At the harmonic transition-state theory on RPBE//rev-vdW-DF2 level, Ti(CH₃)Cl₃* dissociation to Ti(CH₂)Cl₃* and H* on CH₃-precovered (8.8 nm⁻²), Si-terminated C54-TiSi₂(111) (periodic surface cell of 1.36 square nanometres) (remark: the surface itself rearranges; an adsorbed state may be short-lived; it may split as it lands; the layer rearranges into a higher form than its reference, and a lower one may exist; may include a further rebuilding of the surface; may be too fast, as any rise to the separated fragments isn't counted; the reactant is unbound in this method, so this means little) shows a log10 of the forward rate constant in s⁻¹ (200 °C) of -29.3, a log10 of the forward rate constant in s⁻¹ (300 °C) of -22.4 and a log10 of the forward rate constant in s⁻¹ (400 °C) of -17.5.

According to HSE06, the S-Al pair (S_{C}–Al_{C}) in diamond (carbon) (charge 0, spin 1/2, about Cs symmetry, nucleus: S with 3 C at 1.71 to 1.72 Å and 1 Al at 2.01 Å, part of the defect and with the most spin) (remark: the isotropic part lacks core polarization) has a principal ³³S hyperfine value (smallest in size) of 229 MHz, a principal ³³S hyperfine value (middle in size) of 247 MHz and a principal ³³S hyperfine value (largest in size) of 295 MHz.

According to RPBE, one Bi adatom at the A step of Al(111), the step with a square microfacet (remark: the same calculation in r2SCAN+rVV10 missed its lab check on metal adatoms) has an adsorption energy at the step's foot, from the free atom (negative if bound) of -2.750 eV.

At the r2SCAN+rVV10 level, a shorted capacitor of tetragonal (P4mm) PbZr0.5Ti0.5O3 (001) between Ru(0001) electrodes (11 cation planes thick, ending in (Zr,Ti)O2, ordered alloy, hcp Ru strained to fit the film, abrupt single-domain model) (remark: the same calculation in HSE06 missed its lab check) shows an electron barrier (interface that the polarization points away from) of 0.95 eV, an electron barrier (interface that the polarization points toward) of 0.66 eV, a hole barrier (interface that the polarization points away from) of 1.87 eV and a hole barrier (interface that the polarization points toward) of 2.16 eV.

According to PBEsol, the band of the bend of NH bonded to Hf and Si (one mode per cell) at the reacting site after the step N-H* + N-Hf(NH2)3* → (N)2Hf(NH2)2* + NH3 (earlier: HfCl4 binds at N-H and loses Cl as HCl, then NH3 replaces the grafted group's Cl with NH2, releasing HCl (three times)) on (0001)-oriented β-Si₃N₄ with 6.0 NH₂ and 6.0 NH surface species per nm² (slab model with a cell area of 1.5 nm²) (remark: not checked against measurements; the product may have lower forms) has an infrared intensity (per cell, field normal to the surface) of 32 km/mol.

According to RPBE//rev-vdW-DF2, the reaction Ni(acac)2(g) + 12 N2O(g) → Ni(s) + 6 CO2(g) + 4 CO(g) + 7 H2(g) + 12 N2(g) (acac: acetylacetonate) (remark: this method missed its lab check, putting depositions too far uphill) has an electronic reaction energy of -22.93 eV, a reaction free energy with each gas at 1 bar (200 °C) of -35.83 eV, a reaction free energy with each gas at 1 bar (300 °C) of -38.07 eV and a reaction free energy with each gas at 1 bar (400 °C) of -40.34 eV.

According to HSE06-D3(BJ)//r2SCAN+rVV10, the reaction GeH4(g) + H* → GeH3* + H2(g) (exchange with a surface group; the molecule's H atom bonds to the surface group's H atom, and the rest of the molecule stays on the surface) at a surface N atom on H-terminated InN(0001̄) (H-covered to 0.75 monolayer, 1.30 nm² periodic surface cell) (remark: not checked against measurements; the saddle covers only part of the step) has an activation barrier (from the adsorbed state) of 0.99 eV, a transition-state energy (relative to the separated reactants) of 0.57 eV, a reverse barrier (from the adsorbed products) of 0.58 eV and an overall barrier (largest rise from any state to a later one, desorption included) of 0.99 eV.

At the HSE06 ΔSCF level, an O atom (bonded to 2 Si at 1.61 to 1.62 Å with an angle of 142°; 4.8 Å from the defect's centre; 1.1 Å into the amorphous SiO2 from the Si0.75Ge0.25/SiO2 interface at the channel's upper face) at a Si vacancy with added 3 H (charge +1; 2.9 Å into the Si0.75Ge0.25 from the Si0.75Ge0.25/SiO2 interface at the channel's upper face) in a stack of HfO2/SiO2 on Si0.75Ge0.25(001) strained to Si (remark: atoms' shifts narrowly missed their lab check; one small model of the interface; the alloy is an ordered stand-in) shows a core-level O 1s binding-energy shift (relative to the same atom without the defect) of 0.11 eV.

At the PBEsol on HSE06 geometries level, the Mg-Ga pair (Mg_{In}–Ga_{In}) in bixbyite indium oxide [Ia3̄, no. 206] (charge 0, spin 1/2, on the In site with 6 O at a mean 2.18 Å and the In site with 6 O at a mean 2.19 Å, about C1 symmetry, nucleus: In with 6 O at 2.11 to 2.33 Å, 2.33 Å from the atom with the most spin) (remark: a lower, rearranged state exists) shows a quadrupole coupling eQVzz/h of ¹¹⁵In of 166 MHz and a net spin on the atom (in its Voronoi cell) of -0.004 electrons.

At the LC-ωPBE-D3(BJ)/SMD//B3LYP-D4 level, the aqueous reaction of HF with SiF₃–NHSiH₃ (a molecular model of silicon nitride) to cleave the Si–N linkage (6 additional explicit H₂O, etchant at 1 mol L⁻¹, associative reaction path) (remark: this method missed its lab check) shows a Gibbs energy of the third intermediate relative to the separated reactants (adduct, 25 °C) of -54.7 kJ/mol, a Gibbs energy of the fourth transition state relative to the separated reactants (Si-N breaks and H transfer, 25 °C) of -13.1 kJ/mol and a Gibbs energy of the product complex relative to the separated reactants (25 °C) of -52.6 kJ/mol.

At the HISS level, N_O near the a-HfO₂/a-InGaZn₄O₇ interface (z = 6.7 Å into amorphous InGaZn₄O₇, with z = 0 at interface 1) (remark: one site in one model; the glass itself may hold the carrier; includes a wider rearrangement of the stack; an unsure charge correction; its depth differs with its charge; the same calculation in HSE06 missed its lab check) shows a transition level above valence band of amorphous InGaZn4O7 (+5/-1) of 2.43 eV.

At the rev-vdW-DF2 level, atomic P on the Al/Ni-terminated NiAl(110) surface (1.4 P atoms/nm², most stable site) shows a height of P above the clean surface's top atoms of 1.38 Å, a distance from P to the nearest Ni of 2.23 Å, a distance from P to the nearest Al of 2.47 Å and a Bader charge of P of -0.95 e.

At the r²SCAN level, an O atom (bonded to 3 In; 3.33 Å from the defect) at an O vacancy holding two H (charge 0; as two H on metals; the missing O was bonded to 1 In and 2 Ga; nearest metals Ga at 2.0 Å, Ga at 2.2 Å, In at 2.3 Å, Ga at 2.8 Å and Ga at 3.5 Å) in a-In-Ga-O (cation ratio In:Ga = 1:2) (remark: not checked against measurements; a learned potential made the glass; with the core hole its sign may differ) shows an initial-state O 1s binding-energy shift (relative to its element's mean in the defect-free film) of -0.40 eV and an initial-state O 1s binding-energy shift (relative to the same atom without the defect) of 0.01 eV.

At the optB88-vdW//rev-vdW-DF2 level, O₃ on the hfac-covered Ir(111) surface (1.9 hfac nm⁻²) (1.61 nm² cell, hfac: hexafluoroacetylacetonate) (remark: the same calculation in rev-vdW-DF2 missed its lab check on clean surfaces; the layer rearranges into a higher form than its reference, and a lower one may exist; an adsorbed state may be short-lived; it may split as it lands; the clean surface was searched harder than the layer; the clean surface's cell may differ in width) shows a change in adsorption energy from the clean surface (positive if weaker) of 0.13 eV.

According to r²SCAN, the vacancy-N pair (V_{O}–N_{O}) in corundum (alumina) (spin state with total moment 0 μB for defect charge +1 and 1 μB for defect charge 0) (remark: from an extrapolated curve; such barriers missed their lab check, and real ones can be far lower) has a classical capture barrier from the configuration-coordinate curves (electron capture at charge +1) of 1.08 eV.

According to r²SCAN, W on Zr's site in ZrC [Fm-3m] has a Bader charge of W of 1.80 e, a magnetic moment of W of 0 μB, a relaxation volume of -7.4 Å³ and a shortest W-C distance of 2.24 Å.

According to r2SCAN+rVV10, the band of the symmetric N-C stretch of CH3 bonded to N (3 modes per cell) at the reacting site after the step O-H* + Hf(NMe2)4 → O-Hf(NMe2)3* + HNMe2 on (OH + H)/Ge(100)-(2×1) with one pair on every dimer and all pairs oriented alike along the row (slab model with a cell area of 1.3 nm²) (remark: not checked against measurements; the product may have lower forms) has an infrared intensity (per cell, field normal to the surface) of 27 km/mol.

According to HSE06 on r2SCAN+rVV10 geometries, ZnO:Mn (25 cat%), layered hexagonal structure with the layers fixed flat (no applied stress, one SQS realization with cell contents Zn₃₆Mn₁₂O₄₈) (remark: not checked against measurements; an electronic state is unsure; a structure has almost no gap, so the k-mesh may be too coarse; sensitive to the k-mesh or electronic state) has an energy relative to the wurtzite phase of 102.8 meV per formula unit.

According to r2SCAN+rVV10, the band of the antisymmetric Si-C stretch of CH3 bonded to Si (mixed with the rock of CH3 bonded to Si; motion of the slab's own bonds; one mode per cell) at the reacting site before the step O-H* + HfCl4 → O-HfCl3* + HCl on α-cristobalite SiO₂(101) with OSi(CH3)3 and OH surface densities of 2.4 and 2.4 nm⁻², respectively (slab model with a cell area of 1.6 nm²) (remark: one of several forms of this termination; less sure, as it couples to atoms that were held) has a share of the named motion in the band of 49 %.

According to HSE06 on r2SCAN geometries, an In atom (neighbours O at 2.07, 2.09, 2.13, 2.15 and 2.26 Å; nearest metal Zn at 3.16 Å; 4.34 Å from the defect) at an O vacancy holding one H (charge 0; as H on metal; the missing O was bonded to 2 In and 2 Ga; nearest metals Ga at 2.0 Å, In at 2.1 Å, Ga at 2.2 Å, In at 2.2 Å and Zn at 3.4 Å) in amorphous In-Ga-Zn-O (In:Ga:Zn = 2:3:1) (remark: not checked against measurements; a learned potential made the glass; it may ionize in a larger cell; this method's Ga and In couplings were 30 to 70% too small in two measured radicals; the isotropic part lacks core polarization; this form is never the stable one in HSE06) has an isotropic ¹¹⁵In hyperfine coupling of 178 MHz, a principal ¹¹⁵In hyperfine value (smallest in size) of 177 MHz, a principal ¹¹⁵In hyperfine value (middle in size) of 178 MHz and a principal ¹¹⁵In hyperfine value (largest in size) of 180 MHz.

At the ωB97M-V/C-PCM//B3LYP-D4 level, the SiON wet-etch step in which HF and H₃O⁺ jointly cleave the Si-O bond of the model cluster Si(NH₂)(OH)₂-OSiH₃ in water (associative reaction path, 1 M etchant as a preformed complex, 3 added explicit waters) (remark: this method missed its lab check) shows a Gibbs energy of the product complex relative to the separated reactants (25 °C) of -46.5 kJ/mol.

At the B2GP-PLYP-D3(BJ)//ωB97X-D3(BJ) level, gaseous BH(tBu)2 (name: bis(tert-butyl)borane) shows a vertical ionization energy of 9.46 eV and an adiabatic ionization energy of 8.81 eV.

According to HSE06 on r2SCAN geometries, a Ga atom (bonded to 5 O; 3.04 Å from the defect) at interstitial H (charge -1; as a hydroxyl; nearest metals Ga at 2.4 Å, Zn at 2.7 Å, Ga at 2.8 Å, Ga at 3.0 Å and Ga at 3.0 Å) in a-Ga-Zn-O (cation ratio Ga:Zn = 2:1) (remark: such values missed their lab check; a learned potential made the glass; metals trap two of the electrons) has a quadrupole coupling C_Q of ⁷¹Ga of -12.3 MHz.

According to rev-vdW-DF2, an ordered monolayer of the amine C6H7N (R-NH2 → RNH2*, R = phenyl) on clean MgO(100) (2-molecule cell, 4.55 molecules/nm²) (remark: this kind of calculation missed its lab check; not every molecule is bonded to the surface) has a monolayer thickness (from the uncoated surface's top atom to the molecules', not counting H) of 5.8 Å.